Crystal, Case, Theory, Remark, Vertical distance between the topmost and bottommost atoms [Å], Middle-anion height above the mean metal plane [Å], Vertical 2D polarization (up is positive) [pC/m], V(top vacuum) − V(bottom vacuum) [V]
"1L In2SeTe2 (α-In2Se3 prototype, bottom→top Se-In-Te-In-Te)", relaxed from a polar starting structure with the fourfold-coordinated metal at the bottom and the sixfold-coordinated one on top, DFT (r2SCAN), "not checked against measurements; rough, as the gap is nearly or fully closed", 7.20, 0.448, -7.03, -0.794